* B1 magnesium oxide: PBEsol (partly with r2SCAN force constants) + 3- and 4-phonon and isotope scattering (remark: not checked against measurements) mean inverse phonon lifetime at 2 THz and 300 K 53 ns⁻¹, mean inverse phonon lifetime at 3 THz and 300 K 150 ns⁻¹, mean inverse phonon lifetime at 4 THz and 300 K 300 ns⁻¹, mean inverse phonon lifetime at 6 THz and 300 K 310 ns⁻¹, mean inverse phonon lifetime at 8 THz and 300 K 350 ns⁻¹, mean inverse phonon lifetime at 12 THz and 300 K 550 ns⁻¹
* gas-phase ion-pair formation e⁻ + GaBr3(SMe2) → GaBr2(SMe2)⁺ + Br⁻ + e⁻: ωB97M-V//ωB97X-D3(BJ) (remark: not checked against measurements) thermochemical threshold at 0 K 6.83 eV
* oxygen vacancy, low-density amorphous InGaZnO$_4$, 4.75 g/cc, 168-atom sample no. 3: DD-PBE0 + transition-state theory with r2SCAN prefactors (remark: a learned potential made the glass; not checked against measurements) log D (base 10, D in cm²/s) at 100 °C with E$_F$ pinned at the CBM and trapping in the 0 charge state -43.7, log D (base 10, D in cm²/s) at 200 °C with E$_F$ pinned at the CBM and trapping in the 0 charge state -34.5, log D (base 10, D in cm²/s) at 300 °C with E$_F$ pinned at the CBM and trapping in the 0 charge state -28.5, log D (base 10, D in cm²/s) at 400 °C with E$_F$ pinned at the CBM and trapping in the 0 charge state -24.2
* dissociation of gaseous Mo(CO)3(NH3) into Mo(CO)3 and NH3: B2GP-PLYP-D3(BJ)//ωB97X-D3(BJ) (remark: not checked against measurements) 0 K bond dissociation energy 1.37 eV
* interstitial O in amorphous In-Zn oxide (In:Zn = 1:2), at a site where it rests at charge 0 as a peroxide ion, with O bonded to Zn at 1.97 Å, Zn at 2.08 Å, and O bonded to In at 2.13 Å, In at 2.23 Å, Zn at 2.42 Å: HISS (remark: a learned potential made the glass; not checked against measurements, and a related check on crystals missed; a single hole may be bound too weakly; one site in one model) (0/-1) level's depth below the conduction band minimum 0.43 eV, (-1/-2) level's depth below the conduction band minimum 1.06 eV, (0/-1) level relative to the valence band maximum 2.50 eV, (-1/-2) level relative to the valence band maximum 1.88 eV
* InN(0001) with co-adsorbed H on surrounding sites, reaction Al(CH3)3(g) + NH2* → NH(Al(CH3)2)* + CH4(g) (exchange with a surface group; the two bonds swap partners) at a surface In atom, H on three top atoms in four, a neighbouring In bears H, 1.30 nm² cell: r2SCAN+rVV10 (remark: other bonds change too; the surface rearranged as it relaxed) Bader charge of the reacting N atom at the transition state -1.58 e, Bader charge of the reacting H atom at the transition state 0.33 e, Bader charge of the reacting Al atom at the transition state 2.42 e, Bader charge of the reacting C atom at the transition state -0.58 e
* cyclic CH$_2$CH$_2$CH$_2$CH$_2$CHCH adsorbed on the Ir(211) surface: detailed balance with unit sticking on optB88-vdW//rev-vdW-DF2 (remark: the same calculation in rev-vdW-DF2 missed its lab check on binding energies) log10(k$_d$/s⁻¹) for desorption at 200 °C -4.2, log10(k$_d$/s⁻¹) for desorption at 300 °C -0.4, log10(k$_d$/s⁻¹) for desorption at 400 °C 2.1
* gaseous SbBr2⁻, triplet, anion of: antimony dibromide: B2GP-PLYP-D3(BJ)//ωB97X-D3(BJ) (remark: a ground state's spin is unsure) singlet energy relative to the triplet (without ZPE) 0.03 eV
* gas-phase dissociative ionization e⁻ + 1,3-C4H6 → CH2CHCHCH⁺ (rearranged) + H + 2 e⁻, parent molecule: 1,3-butadiene: PBE0-D3(BJ)//ωB97X-D3(BJ) thermochemical threshold at 0 K 11.62 eV
* α-quartz silica [P3$_2$21, No. 154], (H$_{\mathrm{i}}$–Ga$_{\mathrm{Si}}$) defect complex, charge +1, spin 1/2, about C1 symmetry, nucleus: O with 2 Si at 1.58 to 1.64 Å, 2.56 Å from the atom with the most spin: r2SCAN on HSE06 geometries (remark: HSE06, which gave the structure, may spread the hole too far; in a test radical the isotropic part was over 25% off the all-electron value) a$_{iso}$(¹⁷O) -6.05 MHz, anisotropic ¹⁷O hyperfine coupling constant b (A∥ = a + 2b) -12.2 MHz
* hydroxylated monoclinic ZrO$_2$($\bar{1}$11) surface bearing 4.5 bridging OH/nm², etch step *Zr + *OH + HF(g) → *Zr-F + H2O(g) (HF turning OH into H2O), 1.33 nm² cell: r2SCAN+rVV10 (remark: not checked against measurements) adsorption energy E$_{ads}$ prior to reaction, with negative values for exothermic adsorption -0.98 eV, reaction energy at infinite separation of both reactants and products -0.51 eV, reaction energy from the separated reactants to the adsorbed products, before desorption -1.77 eV, product desorption energy 1.27 eV
* an isolated pair of neutral Ti and Mn atoms, lowest electronic state found, spin-unrestricted: scalar-relativistic r2SCAN ⟨S²⟩(R = 1.8 Å) 2.33